With r2SCAN, we obtain for an O atom (of a hydroxyl; neighbours Ga at 1.90 Å (which has 4 O), In at 2.25 Å (6 O), Zn at 2.25 Å (5 O); H at 0.970 Å; 0.97 Å from the defect) at an O vacancy holding two H (charge +2; as one H on metal and a hydroxyl; the missing O was bonded to 1 In, 2 Ga and 1 Zn; nearest metals Ga at 1.8 Å, Ga at 2.3 Å, In at 2.4 Å, Zn at 2.8 Å and Ga at 3.4 Å) in amorphous In-Ga-Zn oxide (In:Ga:Zn = 2:3:1) (remark: not checked against measurements; a learned potential made the glass; without the cell's charged background, about 0.2 eV higher per unit of positive charge; with the core hole its sign may differ) an initial-state O 1s binding-energy shift (relative to its element's mean in the defect-free film) of 1.59 eV and an initial-state O 1s binding-energy shift (relative to the same atom without the defect) of 2.14 eV.
With rev-vdW-DF2, we obtain for Ru(CO)₄* dissociation to Ru(CO)₃* and CO* on Al-precovered, Al-terminated RuAl(100) (14.9 added atoms/nm²) (supercell area of 1.07 nm²) (remark: this method missed its lab check on clean surfaces' barriers; the layer is metastable) an activation barrier from the adsorbed reactant of 0.06 eV and an energy of the transition state relative to the gas-phase reactant of -3.13 eV.
With HSE06, we obtain for V_O defect in the interface region of HfO₂ on Ge(001) (0.2 Å into the amorphous HfO2 from interface 2, the lower (001) face of Ge against HfO2, at a site bonded to 2 Ge + 1 Hf, Fermi level at the VBM of Ge, against O2 molecules) (remark: one site in one model; includes a wider rearrangement of the stack; not checked against measurements) a formation energy (charge 0) of 2.58 eV.
With r2SCAN+rVV10 on rev-vdW-DF2 geometries, we obtain for an ordered monolayer of the carboxylic acid C7HF5O2 (R-COOH → RCOO* + H*, R = pentafluorophenyl, H* on a surface anion) on bare rutile SnO2(110) (3.11 molecules per nm², 2 per cell) (remark: not checked against measurements; sensitive to the slab's thickness) a reaction energy per molecule (from the uncoated surface and the gas, negative if favourable) of -3.08 eV.
Calculations on the band of the O-H stretch of weakly hydrogen-bonded OH bonded to Si (one mode per cell) at the reacting site after the step O-H* + O-Si(nPr)Cl2* → (O)2Si(nPr)Cl* + HCl (earlier: Si(nPr)Cl3 binds at O-H and loses Cl as HCl) on SiO₂ (amorphous, surface OH: 4.1 nm⁻²) (1.5 nm² surface cell) with PBEsol (remark: such values missed their lab check in r2SCAN+rVV10; one small patch, and a learned potential made the glass; the product may have lower forms) yield a harmonic wavenumber of 3606 cm-1.
Calculations on the recoil ejection of Br from the surface of initially bare Si(100), with buckled dimers (p(2×2)), then modified (added Br: 5.1 per nm²) (kick along the outward normal to the Br atom, which has 1 Br-Si bond to the surface and is outermost, 1.18 nm² cell at 0 K) with r2SCAN+rVV10 on r2SCAN geometries (remark: the same calculation in r2SCAN missed its lab check on differences between elements' cohesive energies) yield a frozen-atom removal energy (to take neutral Br far away with every atom frozen) of 3.70 eV.
With HSE06, we obtain for a regular Si-O bond near the interface of amorphous Y2O3 on amorphous SiO2 (0.7 Å into the amorphous SiO2 from interface 1, total charge 0, reaction: Si-O + H2 → Si-H + H-O) (remark: one path at one site in one model; may include a change elsewhere in the stack; not checked against measurements) a forward barrier of 1.35 eV, a reverse barrier of 1.51 eV and a reaction energy (final less initial state) of -0.16 eV.
With LAK with a full core hole on r2SCAN geometries, we obtain for an O atom (of a hydroxyl; neighbours Ga at 1.91 Å (which has 5 O), In at 2.32 Å (6 O); H at 0.973 Å; 0.97 Å from the defect) at interstitial H (charge +1; as a hydroxyl; nearest metals Ga at 2.4 Å, In at 2.7 Å, Ga at 2.8 Å, Ga at 3.0 Å and In at 3.2 Å) in amorphous In-Ga oxide (In:Ga = 2:1) (remark: such values missed their lab check; a learned potential made the glass) a shift of the onset of the O K-edge absorption (relative to the same atom without the defect) of 1.51 eV and a shift of the centroid of the O K-edge absorption (relative to the same atom without the defect) of 0.60 eV.
With r2SCAN on r2SCAN+rVV10 geometries, we obtain for a C atom (in C4H10Ga; bonded to 3 H and C; C-C 1.53 Å) of the adsorbed product of the step O-H* + GaEt3 → O-GaEt2* + C2H6 on hydroxylated β-Ga2O3(010), with 5.8 terminal OH and 5.8 bridging OH per nm² (coverage 0.73 per nm²) (remark: the product may have lower forms) a Bader charge of C (ground state) of 0.00 e, a Bader charge of C (with the core hole, counting its charge) of -1.09 e and an adsorbate's gain of Bader electrons with the core hole (which overstates the charge transfer) of 0.11.
Calculations on adsorbed WF₆ on a hydroxylated α-Al₂O₃(1-102) slab with 4.1 terminal OH and 4.1 bridging OH per square nanometre (coverage 0.82 × 10¹⁴ cm⁻², molecular state) with r2SCAN+rVV10 (remark: a bond of the surface opens) yield a net Bader charge on the adsorbate of -0.58 e and a vacuum level shift on adsorption of 0.42 eV.
Calculations on an O atom (bonded to 2 In, 1 Ga and 1 Zn at 1.92 to 2.19 Å) in non-crystalline In–Ga–Zn oxide with [In]:[Ga]:[Zn] = 2:1:3 (sample 3, generated by quenching, no defect introduced) with r2SCAN (remark: such values missed their lab check; a learned potential made the glass) yield a quadrupole coupling C_Q of ¹⁷O of 1.09 MHz and a field-gradient asymmetry η of 0.83.
With LAK on r2SCAN geometries, we obtain for an O atom (bonded to 3 Ga; 3.62 Å from the defect) at interstitial H (charge +1; as a hydroxyl; nearest metals Ga at 2.3 Å, Ga at 2.6 Å, Ga at 2.8 Å, Ga at 2.8 Å and Ga at 2.8 Å) in amorphous In-Ga-O with In:Ga = 1:5 (remark: such values missed their lab check; a learned potential made the glass) a quadrupole coupling C_Q of ¹⁷O of 5.61 MHz.
With HISS, we obtain for interstitial H near the interface of amorphous La2O3 on amorphous HfO2 (3.8 Å into the amorphous HfO2 from interface 1, bonded to 1 O at charge +1, bonded to 2 Hf + 2 La at charge -1) (remark: one site in one model; shallow levels aren't counted; its depth differs with its charge) a stable charge with the Fermi level at the VBM of amorphous La2O3 of 1 e and a stable charge with the Fermi level at the CBM of amorphous La2O3 of -1 e.
Calculations on a W interstitial (Wᵢ) in rock-salt PbS with G0W0@r2SCAN + r2SCAN+rVV10 relaxation energies (remark: a lower state may be missing; spin-orbit coupling matters here, and is left out; less sure for a partly filled d or f shell; a charge may not be stable; an unsure finite-size correction; not converged with the cell's size; not checked against measurements) yield a transition level above valence band (+6/+5) of 0.23 eV.
With r2SCAN+rVV10, we obtain for Al,Cl-codoped polar orthorhombic ZrO₂ (Pca2₁) with Al on 6.25% of cation sites and Cl on 3.12% of anion sites (zero stress, one Zr₃₀Al₂O₆₂Cl₂ SQS supercell, coherent switching, oxygen moving across the cation planes, Pbcm pathway) a mean travel of the anions relative to the cations of 0.811 Å and an effective charge of an anion over its travel of -1.95 e.
With harmonic transition-state theory on optB88-vdW//rev-vdW-DF2, we obtain for the reaction Al(C2H5)3* → Al(C2H5)2* + C2H5* on Al-terminated Al3Ti(110) precovered with 5.0 C2H5 per nm² (1.4 nm² cell) (remark: the same calculation in rev-vdW-DF2 missed its lab check on clean surfaces' barriers; it may split as it lands; the layer rearranges into a higher form than its reference, and a lower one may exist; may be too fast, as any rise to the separated fragments isn't counted; further bonds break past the saddle) a log10 of the forward rate constant in s⁻¹ (200 °C) of -7.5, a log10 of the forward rate constant in s⁻¹ (300 °C) of -4.7 and a log10 of the forward rate constant in s⁻¹ (400 °C) of -2.7.
Calculations on a Cd atom occupying a Cu lattice site (Cd_{Cu}) in tetragonal CuAl₂ (space group I4/mcm, no. 140) with r2SCAN yield a Bader charge of Cd of -1.48 e, a magnetic moment of Cd of 0 μB, a shortest Cd-Cu distance of 2.46 Å and a shortest Cd-Al distance of 2.71 Å.
Calculations on B on Ge's site next to N on Ge's site in diamond-cubic Ge (space group Fd-3m) (at the measured lattice, charge 0, C3v symmetry, local vibrational mode: the highest of 3, 2-fold degenerate) with r2SCAN yield an isotope shift of the harmonic wavenumber (¹⁰B in place of ¹¹B at the defect's B) of 27.7 cm-1.
With PBEsol on HSE06 geometries, we obtain for a Ni atom occupying a Ti lattice site (Ni_{Ti}) in anatase TiO₂ (charge +2, spin 1, about C2 symmetry, nucleus: Ni with 6 O at 1.84 to 1.86 Å, part of the defect, 1.84 Å from the atom with the most spin) (remark: a lower, rearranged state exists) a net spin on the atom (in its Voronoi cell) of 0.237 electrons.
With HSE06 on r2SCAN geometries, we obtain for an O atom (bonded to 1 In and 3 Zn; 3.73 Å from the defect) at interstitial H (charge +1; as a hydroxyl; nearest metals Ga at 2.2 Å, Zn at 2.4 Å, Zn at 2.4 Å, Zn at 2.5 Å and In at 2.7 Å) in a-InGaZnO₄ (cooling rate 3 K/ps) (remark: such values missed their lab check; a learned potential made the glass) a quadrupole coupling C_Q of ¹⁷O of 2.49 MHz.
With TASK, we obtain for interstitial H near the interface of Al2O3 on Ge(001) (0.3 Å into the Ge from interface 2, the lower (001) face of Ge against Al2O3, bonded to 1 O at charge +1, bonded to 1 O at charge -1) (remark: one site in one model; one charge is only metastable; its rebonding leaves an atom further out short of a bond; the same calculation in HSE06 missed its lab check) a transition level above valence band of Ge (+1/0) of 2.01 eV.
Calculations on the aqueous cleavage of the Al-As bond of Al(OH)2(H2O)-AsH2 (a cluster model of AlAs) by acid hydrolysis with H3O⁺ (3 further explicit waters, etchant at 1 mol/L, hydrolysis) with ωB97M-V/SMD//B3LYP-D4 (remark: this method missed its lab check; the change with temperature is unreliable; the metal has fewer neighbors than in many solids, so may react far more easily than its film; the metal may hold too few waters; ωB97M-V's barriers on metals are below measured ones) yield a Gibbs energy barrier at 80 °C (largest rise from the reactants or any minimum reached first) of 43.3 kJ/mol, a log10 of the Eyring rate per bond in s⁻¹ (80 °C, 1 mol/L of etchant) of 6.5, a Gibbs energy barrier at 160 °C (largest rise from the reactants or any minimum reached first) of 59.7 kJ/mol and a log10 of the Eyring rate per bond in s⁻¹ (160 °C, 1 mol/L of etchant) of 5.8.
With HSE06 on r2SCAN geometries, we obtain for an O atom (bonded to 2 Ga and 1 Zn; 3.75 Å from the defect) at interstitial H (charge +1; as a hydroxyl; nearest metals Ga at 2.4 Å, Zn at 2.5 Å, Ga at 2.6 Å, Ga at 3.0 Å and Ga at 3.1 Å) in amorphous Ga-Zn-O with Ga:Zn = 2:1 (remark: such values missed their lab check; a learned potential made the glass) a quadrupole coupling C_Q of ¹⁷O of 5.39 MHz.
With r2SCAN+rVV10, we obtain for polar orthorhombic Hf₀.₇₅Zr₀.₂₅O₂ with Ge substituting for 6.25% of the cations (σ = 0, Hf₂₃Zr₇Ge₂O₆₄ SQS (one configuration), monodomain, direction 1 = longest axis, direction 3 = +P defined from the fluorite structure) a clamped-ion piezoelectric constant e33 of 0.57 C/m², an internal-strain part of the piezoelectric constant e33 of -2.34 C/m² and a clamped-ion elastic constant C33 of 454 GPa.